r²SCAN+rVV10//rev-vdW-DF2 run on PdF2 [Pbca] (remark: open d shells are described poorly without a U; only collinear orders in a small cell were searched) finished: total magnetic moment per formula unit = 0.00 μ_B, maximum local moment m_max = 1.46 μ_B
BEEF-vdW + harmonic transition-state theory on rescaled rev-vdW-DF2 geometries and vibrations run on S diffusion toward the bulk at the Al-terminated RuAl(100) surface, 1.4 S atoms/nm², from the lowest-energy site within 2.15 Å below the surface to the lowest-energy site at a depth of 2.15–4.3 Å (remark: not checked against measurements; a host atom moved far off its site; metastable, as a structure with a displaced host atom lies over 1 eV lower; the saddle leads to a state with a displaced host atom) finished: log₁₀ k (T = 200 °C, k in s⁻¹) = 1.2, log₁₀ k (T = 300 °C, k in s⁻¹) = 3.2, log₁₀ k (T = 400 °C, k in s⁻¹) = 4.6